First-principles data

r²SCAN+rVV10//rev-vdW-DF2 run on the reaction RuOF* → RuF* + O* on Ru(0001) precovered with 5.9 N per nm², 1.02 nm² cell (remark: this method puts whole depositions too far uphill) finished: energy of reaction with all species adsorbed separately = -0.36 eV